CpH on Ir(100)
functional: rev-vdW-DF2
remark: this method missed its lab check
chemisorption or physisorption energy (negative if bound): -3.05 eV
E_form using CH₄ gas and H₂ gas as references: 2.95 eV

Ni(dmap)2 adsorbed on Al/Ni-terminated NiAl(110) precovered with 1.8 dmap per nm², 1.64 nm² cell, dmap: 1-dimethylamino-2-propoxide
functional: optB88-vdW//rev-vdW-DF2
remark: the same calculation in rev-vdW-DF2 missed its lab check on clean surfaces; the search may have missed a lower arrangement of the layer
chemisorption or physisorption energy (negative if bound): -1.07 eV

acetic acid adsorbed on GaAs(110), with one OH on each top Ga and one H on each top As, 0.74 intact molecules per nm²
functional: r²SCAN+rVV10
remark: not checked against measurements; the surface is metastable, as it has a lower form
E_slab+ads − E_slab − E_ads,free: -0.96 eV

O₂* on CH₃-precovered Ru(0001), 5.9 CH₃ nm⁻², cell cross-section 1.02 nm^2
functional: rev-vdW-DF2
remark: this method missed its lab check on clean surfaces; an adsorbed state may be short-lived
chemisorption or physisorption energy (negative if bound): -2.33 eV

2,2,6,6-tetramethyl-3,5-heptanedione (enol) adsorbed on hydroxylated anatase TiO2(001), with 4.7 terminal OH per nm², 0.39 intact molecules per nm²
functional: HSE06-D3//r²SCAN+rVV10
remark: not checked against measurements; the real surface's reconstruction is left out
E_slab+ads − E_slab − E_ads,free: -1.19 eV

CO adsorbed on bare zinc-blende ZnS(110), coverage 0.82 per nm², intact
functional: r²SCAN+rVV10
remark: this method missed its lab check
E_slab+ads − E_slab − E_ads,free: -0.50 eV

Si₂H₆ on Si-terminated TaSi₂(101̄2) with a preadsorbed CH₃O density of 7.9 × 10¹⁴ cm⁻², cell cross-section 1.53 nm^2
functional: rev-vdW-DF2
remark: this method missed its lab check on clean surfaces; the surface itself rearranges; the layer rearranges into a lower form than its reference; an adsorbed state may be short-lived; it may split as it lands; the layer has a lower arrangement that the search missed; the search may have missed a lower arrangement of the layer; may include a further rebuilding of the surface
chemisorption or physisorption energy (negative if bound): -0.30 eV

Hf(CH3)2Cp2 adsorbed on Si-terminated HfSi(210) (axes b < c < a)
functional: optB88-vdW//rev-vdW-DF2
remark: the same calculation in rev-vdW-DF2 missed its lab check
chemisorption or physisorption energy (negative if bound): -1.37 eV
formation energy referenced to solid Hf and gas-phase CH₄ and H₂: 9.40 eV

WF₆/graphite(0001), 0.77 intact molecules per nm²
functional: RPBE-D3//r²SCAN+rVV10
remark: not checked against measurements
E_slab+ads − E_slab − E_ads,free: -0.39 eV

NH₂(ads) on clean Ag(111), 0.87 intact molecules per nm²
functional: r²SCAN+rVV10
remark: this method missed its lab check
E_slab+ads − E_slab − E_ads,free: -1.90 eV

ZrCl4 adsorbed on GaN(0001), with three F for every four top Ga atoms, coverage 0.95 per nm², intact
functional: HSE06-D3//r²SCAN+rVV10
remark: not checked against measurements; the slab has an unscreened polarization field; a bond of the surface opens
E_slab+ads − E_slab − E_ads,free: -3.26 eV

SiF₃CH₃ on the Si-terminated (110) surface of Mo₅Si₃
functional: RPBE//rev-vdW-DF2
remark: the same calculation in rev-vdW-DF2 missed its lab check
chemisorption or physisorption energy (negative if bound): 0.11 eV
E_form using CH₄, SiH₄, HF and H₂ gases as references: -3.26 eV

W(CO)₆ on clean In₀.₅Ga₀.₅As(110), 0.69 intact molecules per nm²
functional: RPBE-D3//r²SCAN+rVV10
remark: the same calculation in r2SCAN+rVV10 missed its lab check; the alloy is an ordered stand-in
E_slab+ads − E_slab − E_ads,free: -0.47 eV

Mo(CH₂CHCH₂)₄* on CO-precovered Mo(110), 9.1 CO nm⁻², cell cross-section 1.75 nm^2
functional: RPBE//rev-vdW-DF2
remark: the same calculation in rev-vdW-DF2 missed its lab check on clean surfaces; includes a transfer of charge that depends on the cell, and is probably overstated
chemisorption or physisorption energy (negative if bound): -0.09 eV

CF₂ on clean InAs(110), 0.64 intact molecules per nm²
functional: rev-vdW-DF2//r²SCAN+rVV10
remark: the same calculation in r2SCAN+rVV10 missed its lab check; a bond of the surface opens
E_slab+ads − E_slab − E_ads,free: -1.03 eV

CH₂CHNCCH₂ on the Co/Si-terminated (110) surface of CoSi₂
functional: RPBE//rev-vdW-DF2
remark: the same calculation in rev-vdW-DF2 missed its lab check; the surface itself rearranges
chemisorption or physisorption energy (negative if bound): -1.57 eV
formation energy taking CH₄(g), NH₃(g) and H₂(g) as reference states: 5.84 eV